Calculated properties

Si(100)-(2×1), with one I on each dimer atom, etch step (*Si)2(*SiI)SiI + MeOH(g) → (*Si)2(*SiI)Si(OCH3) + HI(g) (MeOH replacing I), 1.18 nm² cell by r2SCAN+rVV10 (remark: not checked against measurements; includes the strain of a crowded layer) → E_ads = E(surface + reactant) − E(surface) − E(reactant) -0.25 eV, ΔE (separated reactants → separated products) 0.02 eV, overall reaction energy at the best site identified (reactants and products both separated) -0.07 eV
α-cristobalite SiO₂(101) with single silanols (one OH per surface Si) at 4.9 per nm², reaction O-BiCl2* + Sb(SiMe3)3 → O-BiCl(Sb(SiMe3)2)* + SiMe3Cl (ligand swap with a co-reactant; following O-H* + BiCl3 → O-BiCl2* + HCl; the grafted Bi is bonded to one O of the surface), lateral cell area of 1.63 nm² by rev-vdW-DF2//r2SCAN+rVV10 (remark: not checked against measurements) → adsorption energy before reaction, E(adsorbed) − E(separated) -1.04 eV, ΔE_rxn from the separated reactants to the separated products -0.86 eV, E(adsorbed products) − E(separated reactants), before desorption -1.10 eV, desorption energy of the gas-phase product 0.23 eV
Ge(100)-(2×1), with one SH and one H on each dimer, and every SH on the same side of the row, reaction S-H* + WF6 → S-WF5* + HF (first ligand exchange), 1.28 nm² cell by HSE06-D3(BJ)//r2SCAN+rVV10 with a ωB97M-V cluster correction (remark: not checked against measurements) → adsorption energy before reaction, E(adsorbed) − E(separated) -0.36 eV, ΔE_rxn from the separated reactants to the separated products 0.30 eV, E(adsorbed products) − E(separated reactants), before desorption 0.14 eV, desorption energy of the gas-phase product 0.16 eV
β-Si₃N₄(0001) with NH₂ at 6.0 × 10¹⁴ cm⁻² and NH at 6.0 × 10¹⁴ cm⁻², reaction N-Si(SiCl3)(NH2)2* + NH3 → N-Si(NH2)3* + SiHCl3 (co-reactant's ligand exchange; following N-H* + Si2Cl6 → N-Si(SiCl3)Cl2* + HCl and then N-Si(SiCl3)Cl2* + NH3 → N-Si(SiCl3)Cl(NH2)* + HCl and then N-Si(SiCl3)Cl(NH2)* + NH3 → N-Si(SiCl3)(NH2)2* + HCl; the grafted Si is bonded to one NH of the surface; SiCl3 = trichlorosilyl), lateral cell size 1.50 nm² by HSE06-D3(BJ)//r2SCAN+rVV10 (remark: not checked against measurements) → E(pre-reaction complex) − E(surface) − E(gas-phase reactant) -0.42 eV, ΔE_rxn (separated reactants → separated products) -0.15 eV, energy of reaction with all products still adsorbed, relative to the isolated reactants -0.87 eV, E_des of the gas-phase product 0.72 eV